Formula  Symmetry  Case  Functional  Remark  Result
barium zirconium titanium oxide Ba2ZrTiO6  P4/mmm  pressure: 8 GPa  GGA-PBEsol  -  hole eff. mass (directional harmonic avg.) 1.192 m_e
ordered W0.5Mo0.5Se2  -  nanosheet, in-plane strain: +0.8%, biaxial  GFN1-xTB (tight binding)  -  hole eff. mass (directional harmonic avg.) 0.951 m_e; strain energy 1.350 meV per atom; average in-plane stress (tensile positive) 0.835 N/m
NaLiAsPN4  I-4  uniaxially strained by +1.5% along [001]  LDA  doubtful  hole eff. mass (directional harmonic avg.) 1.410 m_e
half-Heusler lithium zinc phosphide  -  -  GGA-PBE  -  hole eff. mass (directional harmonic avg.) 0.221 m_e; G_VRH 51.04 GPa; polycrystalline Young's modulus (Hill) 120.9 GPa; elastic stiffness constant C11 125.4 GPa; elastic stiffness constant C12 32.95 GPa
ordered Mg0.25Zn0.75O  P3m1  -  GGA-PBEsol  -  hole eff. mass (directional harmonic avg.) 0.622 m_e
NaLiTa2O6  R3  -  WC  doubtful  hole eff. mass (directional harmonic avg.) 2.165 m_e
elpasolite cesium silver antimony chloride  -  biaxially strained by +1% in the (110) plane  GGA-PBEsol  -  hole eff. mass (directional harmonic avg.) 0.365 m_e; strain energy 0.675 meV per atom; mean in-plane stress (negative in compression) 0.408 GPa
rubidium zirconium selenide Rb4ZrSe4  P-43m  biaxially strained by +1% in the (110) plane  GGA-PBE  doubtful  hole eff. mass (directional harmonic avg.) 5.163 m_e